Formula; Symmetry; Theory; Calculated lowest direct bandgap [eV]
TiSnS3Se; P3m1, trigonal; r2SCAN+D3(BJ); 0.407